DFT results

* Zn(C2H5)2* → Zn(C2H5)* + C2H5* on Rh(111) precovered with 15.9 Zn atoms/nm², A = 1.01 nm²: rev-vdW-DF2 Zn-C distance in the transition state (breaking bond) 2.36 Å, magnitude of the transition state's imaginary frequency (rigid slab) 51 cm-1, net Bader charge on the adsorbate in the transition state -0.18 e, zero-point correction to the forward barrier -0.01 eV